First-principles data

- Y2CdCl8 (space group C2/m, no. 12): r²SCAN+rVV10 shifted to the HSE06 gap onset of direct absorption at 1 per μm 5.24 eV, calculated onset above band gap 0.20 eV, onset of direct absorption at 10 per μm 5.93 eV, direct absorption at 589 nm 0.00 per μm, efficiency of an ideal solar cell 0.5 μm thick by direct absorption 0.0 %
- C15H11BrO3S (space group P-1, no. 2): r²SCAN+rVV10 shifted to the HSE06 gap onset of direct absorption at 1 per μm 3.92 eV, calculated onset above band gap 0.01 eV, onset of direct absorption at 10 per μm 3.92 eV, direct absorption at 589 nm 0.00 per μm, efficiency of an ideal solar cell 0.5 μm thick by direct absorption 0.1 %
- Sr2LaF7 (space group P3m1, no. 156): r²SCAN shifted to the HSE06 gap onset of direct absorption at 1 per μm 8.59 eV, calculated onset above band gap 0.00 eV, onset of direct absorption at 10 per μm 8.96 eV, direct absorption at 589 nm 0.00 per μm, efficiency of an ideal solar cell 0.5 μm thick by direct absorption 0.0 %
- Tl2ZnNiF6 (space group P4/mmm, no. 123): r²SCAN+U shifted to the HSE06 gap onset of direct absorption at 1 per μm 4.72 eV, calculated onset above band gap 0.22 eV, onset of direct absorption at 10 per μm 5.80 eV, direct absorption at 589 nm 0.00 per μm, efficiency of an ideal solar cell 0.5 μm thick by direct absorption 0.0 %
- C6H7NO2S (space group Pc): r²SCAN+rVV10 shifted to the HSE06 gap onset of direct absorption at 1 per μm 4.93 eV, calculated onset above band gap 0.01 eV, onset of direct absorption at 10 per μm 5.02 eV, direct absorption at 589 nm 0.00 per μm, efficiency of an ideal solar cell 0.5 μm thick by direct absorption 0.0 %
- LiTcO4·3H2O (space group P63mc, no. 186): r²SCAN+rVV10 shifted to the HSE06 gap onset of direct absorption at 1 per μm 5.10 eV, calculated onset above band gap 0.04 eV, onset of direct absorption at 10 per μm 5.13 eV, direct absorption at 589 nm 0.00 per μm, efficiency of an ideal solar cell 0.5 μm thick by direct absorption 0.0 %
- K3La2ScS6 (space group C2/m, no. 12): r²SCAN+rVV10 shifted to the HSE06 gap onset of direct absorption at 1 per μm 3.63 eV, calculated onset above band gap 0.37 eV, onset of direct absorption at 10 per μm 3.77 eV, direct absorption at 589 nm 0.00 per μm, efficiency of an ideal solar cell 0.5 μm thick by direct absorption 0.8 %
- Cs3Pb2CdCl9 (space group P-3m1): r²SCAN shifted to the HSE06 gap+SOC onset of direct absorption at 1 per μm 3.29 eV, calculated onset above band gap 0.21 eV, onset of direct absorption at 10 per μm 3.43 eV, direct absorption at 589 nm 0.00 per μm, efficiency of an ideal solar cell 0.5 μm thick by direct absorption 2.2 %
- Tl2GeO3 (space group Cmc21, no. 36): r²SCAN+rVV10 shifted to the HSE06 gap onset of direct absorption at 1 per μm 3.61 eV, calculated onset above band gap 0.33 eV, onset of direct absorption at 10 per μm 3.80 eV, direct absorption at 589 nm 0.00 per μm, efficiency of an ideal solar cell 0.5 μm thick by direct absorption 0.8 %
- RbCdGaF6 (space group Imma, no. 74): r²SCAN shifted to the HSE06 gap onset of direct absorption at 1 per μm 7.26 eV, calculated onset above band gap 0.92 eV, onset of direct absorption at 10 per μm 7.72 eV, direct absorption at 589 nm 0.00 per μm, efficiency of an ideal solar cell 0.5 μm thick by direct absorption 0.0 %
- EuZnB5O10 (space group P21/c, no. 14): r²SCAN shifted to the HSE06 gap onset of direct absorption at 1 per μm 3.16 eV, calculated onset above band gap 0.03 eV, onset of direct absorption at 10 per μm 3.25 eV, direct absorption at 589 nm 0.00 per μm, efficiency of an ideal solar cell 0.5 μm thick by direct absorption 3.0 %
- C16H8F4N2 (space group C2/c): r²SCAN+rVV10 shifted to the HSE06 gap onset of direct absorption at 1 per μm 4.17 eV, calculated onset above band gap 0.04 eV, onset of direct absorption at 10 per μm 4.34 eV, direct absorption at 589 nm 0.00 per μm, efficiency of an ideal solar cell 0.5 μm thick by direct absorption 0.0 %
- KRaUO4 (space group I4mm, no. 107): r²SCAN+U shifted to the HSE06 gap onset of direct absorption at 1 per μm 5.30 eV, calculated onset above band gap 1.61 eV, onset of direct absorption at 10 per μm 5.60 eV, direct absorption at 589 nm 0.00 per μm, efficiency of an ideal solar cell 0.5 μm thick by direct absorption 0.0 %
- Cs2PrSmS4 (space group P2/m, no. 10): r²SCAN+rVV10 shifted to the HSE06 gap (remark: 4f levels left out) onset of direct absorption at 1 per μm 3.36 eV, calculated onset above band gap 0.38 eV, onset of direct absorption at 10 per μm 3.55 eV, direct absorption at 589 nm 0.00 per μm, efficiency of an ideal solar cell 0.5 μm thick by direct absorption 1.8 %
- CaMn4O8 (space group C2/m, no. 12): r²SCAN+U shifted to the HSE06 gap onset of direct absorption at 1 per μm 3.20 eV, calculated onset above band gap 0.61 eV, onset of direct absorption at 10 per μm 4.39 eV, direct absorption at 589 nm 0.00 per μm, efficiency of an ideal solar cell 0.5 μm thick by direct absorption 2.1 %
- C8H5F (space group P21/c, no. 14): r²SCAN+rVV10 shifted to the HSE06 gap onset of direct absorption at 1 per μm 4.59 eV, calculated onset above band gap 0.09 eV, onset of direct absorption at 10 per μm 4.65 eV, direct absorption at 589 nm 0.00 per μm, efficiency of an ideal solar cell 0.5 μm thick by direct absorption 0.0 %
- SrVF7 (space group P21/m, no. 11): r²SCAN shifted to the HSE06 gap onset of direct absorption at 1 per μm 4.35 eV, calculated onset above band gap 0.12 eV, onset of direct absorption at 10 per μm 4.99 eV, direct absorption at 589 nm 0.00 per μm, efficiency of an ideal solar cell 0.5 μm thick by direct absorption 0.0 %
- Rb2NaSnOF5 (space group I4mm, no. 107): r²SCAN shifted to the HSE06 gap onset of direct absorption at 1 per μm 4.74 eV, calculated onset above band gap 0.11 eV, onset of direct absorption at 10 per μm 7.33 eV, direct absorption at 589 nm 0.00 per μm, efficiency of an ideal solar cell 0.5 μm thick by direct absorption 0.0 %
- CsKTl2Cl8 (space group I-4, no. 82): r²SCAN+rVV10 shifted to the HSE06 gap onset of direct absorption at 1 per μm 3.80 eV, calculated onset above band gap 0.01 eV, onset of direct absorption at 10 per μm 4.13 eV, direct absorption at 589 nm 0.00 per μm, efficiency of an ideal solar cell 0.5 μm thick by direct absorption 0.3 %
- KNaAmTaO5 (space group P4/nmm, no. 129): r²SCAN shifted to the HSE06 gap onset of direct absorption at 1 per μm 3.76 eV, calculated onset above band gap 0.11 eV, onset of direct absorption at 10 per μm 5.99 eV, direct absorption at 589 nm 0.00 per μm, efficiency of an ideal solar cell 0.5 μm thick by direct absorption 0.3 %
- NaGaHfCl6 (space group P-31c, no. 163): r²SCAN+rVV10 shifted to the HSE06 gap onset of direct absorption at 1 per μm 3.95 eV, calculated onset above band gap 0.35 eV, onset of direct absorption at 10 per μm 4.16 eV, direct absorption at 589 nm 0.00 per μm, efficiency of an ideal solar cell 0.5 μm thick by direct absorption 0.1 %
- Li2O2 (space group P42/mnm): r²SCAN shifted to the HSE06 gap onset of direct absorption at 1 per μm 5.82 eV, calculated onset above band gap 0.41 eV, onset of direct absorption at 10 per μm 6.10 eV, direct absorption at 589 nm 0.00 per μm, efficiency of an ideal solar cell 0.5 μm thick by direct absorption 0.0 %
- Cs2CeP2S7 (space group C2, no. 5): r²SCAN+rVV10 shifted to the HSE06 gap onset of direct absorption at 1 per μm 4.51 eV, calculated onset above band gap 1.19 eV, onset of direct absorption at 10 per μm 5.48 eV, direct absorption at 589 nm 0.00 per μm, efficiency of an ideal solar cell 0.5 μm thick by direct absorption 0.5 %
- C5H4AgN2O6Re (space group P21/c): r²SCAN+rVV10 shifted to the HSE06 gap onset of direct absorption at 1 per μm 2.99 eV, calculated onset above band gap 0.17 eV, onset of direct absorption at 10 per μm 4.15 eV, direct absorption at 589 nm 0.00 per μm, efficiency of an ideal solar cell 0.5 μm thick by direct absorption 3.2 %